DFT results

Mg2Si (dimagnesium silicide) (No. 225); HSE06; calculated band gap: 0.6 eV [experiment: band gap 0.77 eV (antifluorite, 0 K)]
Be2Cd3STe4 (No. 160); rMS-RPBEl; V/N: 29 Å³/atom
AlBiCdSe (No. 160); PET-OMAD-S (machine-learned potential) (remark: without LO-TO splitting); highest-frequency Γ mode without LO–TO splitting: 329 cm-1
C2CuLa (No. 38); HSE06; calculated band gap: 0.0 eV
Ga2MgSe3Te (No. 1); SevenNet-0+D3(BJ) (machine-learned potential); bulk modulus K: 40 GPa
BaILuO6 (No. 149), (0001)-plane biaxial strain: +3%, cell clamped out of plane; BLYP; calculated band gap: 0.8 eV
AlCuNiZr (No. 216); r²SCAN; calculated band gap: 0.0 eV
AsB4PSb2 (No. 38); PBEsol (remark: doubtful); average ε_∞: 10.96; isotropic average of the lattice thermal conductivity tensor at 300 K: 166.3 W m-1 K-1; mean phonon thermal conductivity κ_ph at 300 K, excluding phonon-isotope scattering: 199.8 W m-1 K-1; static refractive index n(0) averaged over directions: 3.310
scrutinyite-type tin(IV) oxide, (001)-plane biaxial strain: +2.4%, cell clamped out of plane; PBEsol; lowest zone-center optical phonon frequency (negative if imaginary): 132.7 cm-1
InS3Si (No. 162), -1% (0001) biaxial strain; LDA; calculated band gap: 1.2 eV
B2 CoFe (No. 221); r²SCAN; lattice parameter along the a axis: 2.840 Å; mass per unit volume: 8.323 g/cm3; mean nearest-neighbour distance: 2.459 Å [experiment: a = 2.857 Å (CsCl type), density 8.23 g/cm³ (wairauite, calculated from X-ray cell)]
AuInTiZn (No. 216); r2SCAN+rVV10; V/N: 17 Å³/atom